Compound; Space group; Case; Theory; Remark; Result
rhombohedral TlAgMnSnI6; R3, no. 146; -; PBEsol; -; magnetic moment 0.50 μB per atom
Ba3As2Sb; P-62m; -1.2% biaxial strain in the (10-10) plane; HSE06; -; calculated band gap 0.81 eV
tetragonal CaLaSe2; P4/mmm, no. 123; +1.5% biaxial strain parallel to (001), zero out-of-plane strain; v2-sregTM; -; "density of states within about 0.2 eV of the Fermi level 0.371 states/eV per atom; mean Fermi velocity 6.654 10⁵ m/s"
HfNiPb; Pnma; -; BLYP; -; density of states within about 0.4 eV of the Fermi level 0.584 states/eV per atom
Ti2BAs; Cmcm; -; HSE06; -; formation energy -0.84 eV per atom
monoclinic SrPb4Te2Se3; Cm, no. 8; -; PBEsol; doubtful; hole mass (harmonic mean over directions) 0.233 m_e
tetragonal EuMg2Ag4; I4/mmm, no. 139; -; BEEF-vdW; doubtful: it includes the strain energy of another functional's geometry; formation energy -0.22 eV per atom
tetragonal Ca5Mn5O13; P4/m, no. 83; -; r2SCAN; not the ground state; "density of states within about 0.4 eV of the Fermi level 0.064 states/eV per atom; spin polarisation near the Fermi level 99.99 %; largest spin moment on one atom 3.292 μB"
Co5Al3; Cmmm; -; PBEsol; -; magnetic moment 0.46 μB per atom
rhombohedral NaAg2InCl6; R3, no. 146; -; HSE06; -; calculated smallest direct gap 3.273 eV
orthorhombic NiVO4; Imma, no. 74; +2.4% biaxial strain parallel to (001), zero out-of-plane strain; GAM; -; "density of states within about 0.4 eV of the Fermi level 0.499 states/eV per atom; spin polarisation near the Fermi level -17.49 %; largest spin moment on one atom 1.046 μB"
hexagonal La2Se2HF; P-6m2, no. 187; -; TASK; -; calculated smallest direct gap 3.167 eV
triclinic Cd4Sn4PNAs6; P1, no. 1; keeping the Zn4Sn4PNAs6 lattice; HSE06; doubtful: the k-points may have missed a band edge, or a crossing of bands; calculated band gap 0.24 eV
orthorhombic ordered Mg0.5Zn0.5SnAs2; Aem2, no. 39; -; HSE06; -; calculated band gap 0.57 eV
rhombohedral Au3Cu2; R-3m, no. 166; -; r2SCAN; -; volume 15.4 Å³ per atom
tetragonal Gd2AgZn; P4/mmm, no. 123; (001) in-plane biaxial strain of -1%; HSE06; -; volume 24.1 Å³ per atom
Sc6MgZnO2; Fm-3m; +1.6% biaxial strain in the (110) plane; r2SCAN+D3(BJ); -; volume 17.3 Å³ per atom
tetragonal Na3WO4; I-42m, no. 121; -; TM; doubtful: it includes the strain energy of another functional's geometry; formation energy -1.82 eV per atom
orthorhombic CTe2; Pbcn, no. 60; (001) in-plane biaxial strain of -1.6%; LDA; -; hole mass (harmonic mean over directions) 0.434 m_e
tetragonal NaBSe2; I-42d, no. 122; -; PBEsol; without LO-TO splitting; highest zone-center phonon 603 cm⁻¹
tetragonal Gd2MoO6; I-42m, no. 121; pressure: 8 GPa; PBEsol; -; change in volume -5.449 %
Cs2KCoC6N6; Fm-3m; -; LDA; -; calculated band gap 4.34 eV
tetragonal Ba3AsClBr2; P4/mmm, no. 123; keeping the Sr3AsClBr2 lattice; r2SCAN; -; "elastic constant C33 138.3 GPa; elastic constant C44 6.19 GPa; Poisson's ratio (Hill average) 0.347"
trigonal Ti2CoPd2Si4; P-3m1, no. 164; -; r2SCAN; -; volume 15.4 Å³ per atom
monoclinic CdBH5; C2/c, no. 15; (001) in-plane biaxial strain of -1.5%; r2SCAN; -; volume 9.8 Å³ per atom
monoclinic V2ReS3Se3; Cm, no. 8; keeping the Mo2ReS3Se3 lattice; r2SCAN+D3(BJ); -; "mean distance to the nearest neighbour 2.391 Å; mean distance from the V site to its 6 nearest neighbours 2.405 Å"
Ba2PtCuAl4; Amm2; -; r2SCAN; -; calculated band gap 0.00 eV
ZnCN2; P63/mmc; -; LDA; doubtful; hole mass (harmonic mean over directions) 1.285 m_e
GdMn2Si2; I4/mmm; -; PBEsol+DMFT; -; "largest lasting moment of a d shell in the paramagnet 1.834 μB; largest instantaneous moment of a d shell 2.552 μB"
HfZrMoSe6; P312; -; PET-OMat-S (machine-learned potential); doubtful: it includes the strain energy of another functional's geometry; formation energy -0.98 eV per atom
cubic AuCu; Pm-3m, no. 221; (001) in-plane biaxial strain of +2.4%; SG4; doubtful: the k-mesh, or the interpolation on it, may be too coarse; energy relative to the unstrained cell -0.973 meV/atom
rhombohedral Lu2SnSe; R-3m, no. 166; -; r2SCAN-L; -; formation energy -1.17 eV per atom